Calculated properties

DFT (LDA) predicts that the (110) B1 neptunium monotelluride surface (10.8 Å film) has a specific surface energy of 1.19 J/m2.